Computed values

Crystal & System & Functional & Remark & O 1s binding energy shift in the initial-state approximation, relative to the O mean in the pristine film [eV] & Initial-state O 1s core-level binding energy shift relative to the same atom in the defect-free structure [eV] \\
\hline
amorphous InGaZnO4 & O atom (bonded to 3 Ga; 3.82 Å from the defect) at an O vacancy holding two H (charge +2; as one H on metal and a hydroxyl; the missing O was bonded to 2 In and 1 Zn; nearest metals In at 2.0 Å, In at 2.3 Å, Zn at 2.7 Å, Ga at 3.4 Å and Ga at 3.6 Å) & r²SCAN & not checked against measurements; a learned potential made the glass; the structure isn't a minimum in HSE06; without the cell's charged background, about 0.2 eV higher per unit of positive charge; with the core hole its sign may differ & 0.27 & 0.22 \\